DFT results

Crystal	Case	Functional	Shortest Sn-Au distance from the solute [Å]	Bader charge of the Sn solute [e]	Voronoi volume of the Sn solute [Å³]
Sn at the fcc Au Σ7 (321)[-111] symmetric tilt GB	energetically preferred site, 0.95 nm² of boundary area per solute atom	DFT-r2SCAN	2.71	0.95	19.5